DFT results

Calculations on NaNb3O8 (C2/c) with r2SCAN meta-GGA yield a total magnetic moment per atom of 0.00 μ_B/atom.
With HSEsol, we obtain for TlLi3O3 (P21/c) a total magnetic moment per atom of 0.00 μ_B/atom.
With r2SCAN+rVV10, we obtain for lithium hexafluorostannate (Li2SnF6) (P-31m) a total magnetic moment per atom of 0.00 μ_B/atom.
Calculations on Y3URu4 (I-43m) with GGA-PBE yield a total magnetic moment per atom of 0.00 μ_B/atom.